titanium phosphide (TiP) (space group Fm3̄m, cubic) was studied in TASK, where its density of states within about 0.2 eV of the Fermi energy equals 0.616 states/eV per atom and its average band velocity magnitude at E_F equals 5.669 10⁵ m/s.
Within optPBE-vdW, WMoPt2 (space group Pmmm) is found to have a density of states within about 0.2 eV of the Fermi energy of 0.838 states/eV per atom, an average band velocity magnitude at E_F of 3.539 10⁵ m/s, an arithmetic mean of the Voigt and Reuss shear moduli of 139.1 GPa, a VRH Young's modulus of 357.4 GPa, a Poisson's ratio ν_H in the Hill approximation of 0.285 and a longitudinal sound speed in the polycrystalline material of 5.104 km/s.